Simulation summary

| crystal | symmetry | case | method | remark | principal ⁶⁹Ga hyperfine value (smallest in size) [MHz] | principal ⁶⁹Ga hyperfine value (middle in size) [MHz] | principal ⁶⁹Ga hyperfine value (largest in size) [MHz] |
|---|---|---|---|---|---|---|---|
| hexagonal gallium mononitride | - | missing gallium atom, charge -2, spin 1/2, about Cs symmetry, nucleus: Ga with 4 N at 1.85 to 1.98 Å, 3.86 Å from the atom with the most spin, mean of 2 alike | HSE06 hybrid DFT | the isotropic part lacks core polarization | -3.87 | -4.72 | -4.75 |
| beta-gallium sesquioxide | #12 | nitrogen interstitial, charge +2, spin 1/2, about C1 symmetry, nucleus: Ga with 6 O at 1.90 to 2.05 Å, 2.77 Å from the atom with the most spin | HSE06 hybrid DFT | the isotropic part lacks core polarization | 119 | 119 | 141 |